First-principles data

We ran DFT (PBEsol) on SrAgO<sub>2</sub> (P4/mmm, no. 123) and found that its bulk modulus is 106 GPa.
When PtAgCu (P3m1) is calculated with EAM (force field), the bulk modulus is 147 GPa.
When GaGeO<sub>3</sub> (P-31m, no. 162) is calculated with DFT (LDA), the bulk modulus is 135 GPa.
When ordered Sn<sub>0.25</sub>Si<sub>0.75</sub> (Cmcm, no. 63) is calculated with DFT (r2SCAN), the bulk modulus is 78 GPa.
We ran DFT (PBEsol) on La<sub>2</sub>Ru<sub>4</sub>ZnSi<sub>3</sub> (P-4m2, no. 115) and found that its bulk modulus is 154 GPa.
We ran MACE-MPA-0+D3(BJ) (machine-learned potential) on CaMg<sub>2</sub>Se<sub>3</sub> (P-3m1, no. 164) and found that its bulk modulus is 63 GPa.
We ran hybrid DFT (HSE06) on BaSr<sub>3</sub>Mg<sub>2</sub>Sb<sub>3</sub>As (Cm, no. 8) and found that its bulk modulus is 35 GPa.
When CaB<sub>2</sub>Te<sub>4</sub> (Cccm, no. 66) is calculated with SevenNet-0 (machine-learned potential), the bulk modulus is 39 GPa.
When CuGaSi2O6 (R32) is calculated with SevenNet-0 (machine-learned potential), the bulk modulus is 216 GPa.
We ran MACE-MPA-0 (machine-learned potential) on Pt<sub>3</sub>Se<sub>4</sub>S<sub>4</sub> (R3, no. 146) (remark: doubtful: the cell is unstable against strain in DFT) and found that its bulk modulus is 64 GPa.
When Mg<sub>4</sub>RhNi (I422, no. 97) is calculated with DFT (PBEsol), the bulk modulus is 68 GPa.
When La<sub>2</sub>Ni<sub>2</sub>AsP (P-6m2, no. 187) is calculated with DFT (PBEsol), the bulk modulus is 113 GPa.
When MgPb<sub>4</sub>Te<sub>2</sub>S<sub>2</sub>Se (C2/m, no. 12) is calculated with PET-OMAD-S (machine-learned potential), the bulk modulus is 48 GPa.
We ran PET-MAD-S 1.6 (machine-learned potential) on Cs<sub>2</sub>LiInF<sub>6</sub> (P-3m1, no. 164) and found that its bulk modulus is 26 GPa.
When Sn2PbSiO8 (Cmmm) is calculated with DFT (r2SCAN), the bulk modulus is 209 GPa.
We ran DFT (PBEsol) on Pb<sub>6</sub>SiO<sub>8</sub> (F-43m, no. 216) and found that its bulk modulus is 36 GPa.